Simulation summary

Ca2Cr3O8 (P-1, No. 2); r2SCAN+U; other spins edge below the valence band top: 1.09 eV; other spins edge above the conduction band bottom: 1.82 eV
Mn5CrO12 (C2/m); r2SCAN+U+rVV10; other spins edge below the valence band top: 0.52 eV; other spins edge above the conduction band bottom: 1.59 eV
SrLaMnFeO6 (Cm, No. 8); r2SCAN+U; other spins edge below the valence band top: 0.44 eV; other spins edge above the conduction band bottom: 0.17 eV
V5O12 (P1, No. 1); r2SCAN+U; other spins edge below the valence band top: 1.42 eV; other spins edge above the conduction band bottom: 0.10 eV
BaCuInF7 (C2/c, No. 15); r2SCAN+U; other spins edge below the valence band top: 0.14 eV; other spins edge above the conduction band bottom: 1.25 eV
SrV6O11 (Cc); r2SCAN+U; other spins edge below the valence band top: 0.03 eV; other spins edge above the conduction band bottom: 0.81 eV
Rb2PbCoO4 (I-4, No. 82); r2SCAN+U; other spins edge below the valence band top: 0.05 eV; other spins edge above the conduction band bottom: 0.16 eV
CsYPuI6 (P312, No. 149); r2SCAN+U; other spins edge below the valence band top: 3.13 eV; other spins edge above the conduction band bottom: 0.15 eV
KCdMnCl6 (C2/c, No. 15); r2SCAN+U+rVV10; other spins edge below the valence band top: 0.49 eV; other spins edge above the conduction band bottom: 2.55 eV
C5H4CoNO3P (P2_1/c, No. 14); r2SCAN+rVV10; other spins edge below the valence band top: 0.07 eV; other spins edge above the conduction band bottom: 0.13 eV
CaInNpCl6 (P-31c); r2SCAN+U; other spins edge below the valence band top: 0.62 eV; other spins edge above the conduction band bottom: 0.79 eV
Na2Cr2AsS6 (C2/m, No. 12); r²SCAN; other spins edge below the valence band top: 0.58 eV; other spins edge above the conduction band bottom: 1.46 eV
CeB4O6(OH)2Cl (Cc, No. 9); r2SCAN+U; other spins edge below the valence band top: 2.11 eV; other spins edge above the conduction band bottom: 0.88 eV
C14H28Cu2O20 (P-1, No. 2); r2SCAN+rVV10; other spins edge below the valence band top: 0.11 eV; other spins edge above the conduction band bottom: 1.24 eV
V3SBr7 (Cm, No. 8); r2SCAN+U+rVV10; other spins edge below the valence band top: 0.57 eV; other spins edge above the conduction band bottom: 1.07 eV
Eu(NO3)3 (P21/c); r2SCAN+rVV10; other spins edge below the valence band top: 0.32 eV; other spins edge above the conduction band bottom: 3.25 eV
α-Na2CuP2O7; r2SCAN+U; other spins edge below the valence band top: 0.21 eV; other spins edge above the conduction band bottom: 2.81 eV
Cs3K2PuF9 (P-3m1, No. 164); r2SCAN+U; other spins edge below the valence band top: 0.19 eV; other spins edge above the conduction band bottom: 0.97 eV
TlYFeCl6 (C2, No. 5); r2SCAN+U+rVV10; other spins edge below the valence band top: 0.24 eV; other spins edge above the conduction band bottom: 1.02 eV
Rb2UCl5 (Pnma, No. 62); r2SCAN+U; other spins edge below the valence band top: 2.98 eV; other spins edge above the conduction band bottom: 0.64 eV
GdCrI6 (C2, No. 5); r2SCAN+U+rVV10; other spins edge below the valence band top: 0.11 eV; other spins edge above the conduction band bottom: 1.20 eV
KScPuBr6 (P-31c, No. 163); r2SCAN+U; other spins edge below the valence band top: 3.75 eV; other spins edge above the conduction band bottom: 0.29 eV
Li4CrGeO6 (C2, No. 5); r2SCAN+U; other spins edge below the valence band top: 0.82 eV; other spins edge above the conduction band bottom: 1.55 eV
K2MnBr6 (P2_1/c, No. 14); r2SCAN+U+rVV10; other spins edge below the valence band top: 0.03 eV; other spins edge above the conduction band bottom: 2.60 eV
AmTiO3Cl (C2/m, No. 12); r²SCAN; other spins edge below the valence band top: 2.20 eV; other spins edge above the conduction band bottom: 1.31 eV
NaCa2PuO6 (P2_1/c, No. 14); r2SCAN+U; other spins edge below the valence band top: 0.09 eV; other spins edge above the conduction band bottom: 0.21 eV
CrTi5(PO4)6 (P1, No. 1); r2SCAN+U; other spins edge below the valence band top: 1.96 eV; other spins edge above the conduction band bottom: 0.98 eV
Rb4Sc3UTe8 (R-3m, No. 166); r2SCAN+rVV10; other spins edge below the valence band top: 1.14 eV; other spins edge above the conduction band bottom: 0.08 eV
Re2O4Cl5 (P1); r2SCAN+rVV10; other spins edge below the valence band top: 0.80 eV; other spins edge above the conduction band bottom: 0.48 eV
CdFe3(CO3)4 (P1, No. 1); r2SCAN+U; other spins edge below the valence band top: 0.08 eV; other spins edge above the conduction band bottom: 0.00 eV
PuTcF7 (P2_1, No. 4); r2SCAN+U; other spins edge below the valence band top: 1.49 eV; other spins edge above the conduction band bottom: 1.32 eV
RbRe2O2F9 (P2/c, No. 13); r2SCAN+rVV10; other spins edge below the valence band top: 0.02 eV; other spins edge above the conduction band bottom: 0.02 eV